Simulation summary

Crystal & Space group & Case & Theory & Remark & Result \\
\hline
CH$_{3}$OH* → CH$_{2}$OH* + H* on Ru(0001) precovered with 2.9 PF$_{3}$/nm² & - & simulation cell of 1.02 nm² in the surface plane & RPBE//rev-vdW-DF2 & - & activation barrier from the adsorbed reactant 0.98 eV; reverse activation barrier from the separately adsorbed products 0.75 eV; energy of the transition state less that on the clean surface, both relative to the gas 0.01 eV \\
zinc-blende gallium phosphide & No. 216 & complex of a N substitutional on P and a P-site vacancy, charge 0, spin 1/2, about C1 symmetry, nucleus: Ga with 3 P at 2.38 to 2.48 Å, 3.94 Å from the atom with the most spin & r2SCAN on HSE06 geometries & this charge is never the stable one & net spin on the atom (in its Voronoi cell) 0.079 electrons \\
reaction Ti(NH2)Cp2* → TiCp2(NH)* + H* on N/Ti-terminated TiN(100) & - & - & r2SCAN+rVV10//rev-vdW-DF2 & the same calculation in rev-vdW-DF2 missed its lab check & activation barrier from the adsorbed reactant 1.09 eV \\
a free-standing (001) film of 6 cation layers cut from polar orthorhombic (Pca21) Hf0.5Zr0.5O2 & - & polar axis c, Hf and Zr in alternate planes, 1×2 cell, with 2 × (OH⁻ added on the positive face and H⁺ added on the negative face), doped with 1 Ce for Hf per 53 Å² cell, dopants in the outermost cation layer at the polarization's positive face & r2SCAN+rVV10 & not checked against measurements; sensitive to the arrangement of H; the k-mesh can miss a band edge & ionisation energy (polarization's positive face) 6.85 eV; ionisation energy (polarization's negative face) 5.83 eV; electron affinity (polarization's positive face) 4.91 eV; electron affinity (polarization's negative face) 3.89 eV; calculated band gap (counting any surface states) 1.9 eV \\
β-Ga2O3 & C2/m & Al on Ga's site next to Mg on Ga's site, charge +1, spin 1, on the Ga site with 6 O at a mean 2.00 Å and the Ga site with 6 O at a mean 2.00 Å, about C1 symmetry, nucleus: Al with 6 O at 1.88 to 2.00 Å, part of the defect, 4.9 Å from the atom with the most spin & PBEsol on HSE06 geometries & the isotropic part lacks core polarization & isotropic ²⁷Al hyperfine coupling a -7.13 MHz; axial ²⁷Al hyperfine coupling b (A∥ = a + 2b) 0.30 MHz \\
non-crystalline In–Ga–Zn oxide with [In]:[Ga]:[Zn] = 2:3:1 & - & Zn atom (bonded to 4 O at 1.89 to 2.14 Å), pristine structure from quench run 4 & r2SCAN & such values missed their lab check; a learned potential made the glass & quadrupole coupling C_Q of ⁶⁷Zn 35.5 MHz; field-gradient asymmetry η 0.06 \\
wurtzite AlN & P63mc & Al on N's site, net spin 1 μB at charge +3 and 0 μB at charge +2, in a metastable form at charge +2 & DD-r2SCAN & one charge is never the lowest (negative U); a lower electronic state was found; such values missed their lab check & emission width at 0 K (electron capture at charge +3) 0.53 eV; emission width at 0 K (hole capture at charge +2) 0.53 eV \\
amorphous In-Zn-O with In:Zn = 1:5 & - & Zn atom (bonded to 5 O; 3.80 Å from the defect) at interstitial H (charge -1; as H on metal; nearest metals Zn at 1.6 Å, Zn at 1.7 Å, Zn at 2.9 Å, Zn at 3.2 Å and Zn at 3.2 Å) & r2SCAN & not checked against measurements; a learned potential made the glass; usually not the lowest form at this charge; includes a lasting rearrangement of the glass; without the cell's charged background, about 0.2 eV higher per unit of positive charge; with the core hole its sign may differ & initial-state Zn 1s binding-energy shift (relative to its element's mean in the defect-free film) 0.04 eV; initial-state Zn 1s binding-energy shift (relative to the same atom without the defect) 0.02 eV \\